Computed values

formula	space group	functional	remark	highest magnetic moment on any atom [μ_B]	saturation magnetic polarisation Js [T]	energetic preference for ferromagnetism over the lowest-lying alternative ordering [meV per magnetic atom]
CoC6O2N6H8	C2/m	r2SCAN+rVV10	the magnetic order is undecided	2.59	0.15	-1